r²SCAN+U+rVV10 run on CoSbF6 (P-1) (remark: the magnetic order is undecided) finished: magnetic moment per atom = 0.09 Bohr magnetons per atom
r²SCAN+rVV10 run on Fe2HfSe4 (C2/m) finished: calculated density = 6.30 g/cc, energy above the lowest-energy combination of other phases = 75 meV per atom, atomisation energy per atom = 4.71 eV per atom